the reaction CH3CO* → CH3C* + O* on Ir(100) / optB88-vdW//rev-vdW-DF2 (remark: the same calculation in rev-vdW-DF2 missed its lab check) / activation energy (Ea) relative to the adsorbed reactant state 0.53 eV